{"compound": "monoclinic RuAsP3", "space_group": "Pc", "method": "r2SCAN+rVV10", "theoretical band gap [eV]": 0.79}